Calculated properties

compound & case & method & remark & result \\
\hline
(2×2) adatom and rest-atom reconstruction of bare Si(111) & Si atom (bonded to 3 C and N) of intact adsorbed SiMe3(NMe2), adsorbed at an areal density of 0.65/nm² & r2SCAN ΔSCF on r2SCAN+rVV10 geometries & its lab check passed, but had no case like this; the real surface's full reconstruction is left out & Si 2p3/2 core-level binding energy (CLBE, from the surface's pre-adsorption vacuum level, aligned to one measured peak) 106.84 eV; Si 2p3/2 relative binding energy (substrate line set to zero) 2.77 eV; initial-state contribution to the Si 2p3/2 core-level shift relative to the substrate peak 1.06 eV; Si 2p3/2 XPS shift due to final-state effects, measured from the substrate's own peak 1.71 eV \\
hydroxylated m-ZrO$_{2}$($\bar{1}$11) slab with 4.5 bridge-bonded OH per nm² of surface & Si atom (bonded to 2 H and 2 I, and to 2 O of the surface) of intact adsorbed SiH2I2, adsorbed at an areal density of 0.75/nm² & PBEsol ΔSCF on r2SCAN+rVV10 geometries & its lab check passed, but had no case like this; at best metastable, as a reacted form is lower; a bond of the surface opens & Si 2p3/2 core-level binding energy (CLBE, from the surface's pre-adsorption vacuum level, aligned to one measured peak) 105.87 eV \\
clean W(110) & Si atom (in SiH; bonded to H, and to 3 W of the surface) of the adsorbed product of the step SiH3(NiPr2) → SiH3* + NiPr2*, adsorbed at an areal density of 0.88/nm² & r2SCAN ΔSCF on r2SCAN+rVV10 geometries & its lab check passed, but had no case like this; the product may have lower forms & Si 2p3/2 binding energy (referenced to the Fermi level, calibrated to one measured line) 99.73 eV \\
Si0.5Ge0.5(100), with OH on each dimer's Si and H on its Ge, on alternate sides of the row & Si atom (in SiH3; bonded to 3 H, and to O of the surface) of reacted Si2H6 (split into SiH3 (on Si) and H4OSi (with OH from the slab, with no bond to the surface)), coverage 0.82 per nm² & PBEsol ΔSCF on r2SCAN+rVV10 geometries & its lab check passed, but had no case like this; one random arrangement of the alloy; other products may be lower & Si 2p3/2 core-level binding energy (CLBE, from the surface's pre-adsorption vacuum level, aligned to one measured peak) 106.41 eV; Si 2p3/2 relative binding energy (substrate line set to zero) 2.65 eV \\
clean NiSi(010) surface (indexed in Pnma with b as the shortest axis) & surface Si atom (bonded to 4 Ni and Si, and to Ti of the adsorbate; 0.2 Å above the adsorbate-free surface's top heavy atom) beside intact adsorbed Ti(OiPr)4, adsorbed at an areal density of 0.44/nm² & RPBE ΔSCF on r2SCAN+rVV10 geometries & its lab check passed, but had no case like this; the thin slab distorts; the surface is metastable, as it has a lower form; partly dissociated, with a bond stretched by over 18% & Si 2p3/2 binding energy (referenced to the Fermi level, calibrated to one measured line) 98.84 eV; Si 2p3/2 relative binding energy (substrate line set to zero) -0.84 eV \\
OH-terminated α-cristobalite SiO$_{2}$(101) bearing 4.9 single Si–OH groups per square nanometer & surface Si atom (bonded to 3 O, and to F of the adsorbate; 0.8 Å below the adsorbate-free surface's top heavy atom) beside adsorbed atomic F, adsorbed at an areal density of 0.61/nm² & r2SCAN ΔSCF on r2SCAN+rVV10 geometries & its lab check passed, but had no case like this; at best metastable, as a reacted form is lower; a bond of the surface opens & Si 2p3/2 core-level binding energy (CLBE, from the surface's pre-adsorption vacuum level, aligned to one measured peak) 109.13 eV; Si 2p3/2 relative binding energy (substrate line set to zero) 0.48 eV; initial-state contribution to the Si 2p3/2 core-level shift relative to the substrate peak 0.29 eV; Si 2p3/2 XPS shift due to final-state effects, measured from the substrate's own peak 0.19 eV \\
bare TiN(100) & Si atom (in SiH3; bonded to 3 H, and to 2 Ti of the surface) of the adsorbed product of the step SiH4 → SiH3* + H*, coverage 0.86 per nm² & r2SCAN ΔSCF on r2SCAN+rVV10 geometries & its lab check passed, but had no case like this; the program warned about the relaxation's electronic state; the product may have lower forms & Si 2p3/2 binding energy (referenced to the Fermi level, calibrated to one measured line) 99.69 eV \\
(2×2)-O_fcc/Ir(111) at θ_O = 0.25 & Si atom (bonded to 2 H and 2 N) of intact adsorbed SiH2(NMe2)2, adsorbed at an areal density of 0.98/nm² & r2SCAN ΔSCF on r2SCAN+rVV10 geometries & its lab check passed, but had no case like this; at best metastable, as a reacted form is lower & Si 2p3/2 binding energy (referenced to the Fermi level, calibrated to one measured line) 100.91 eV \\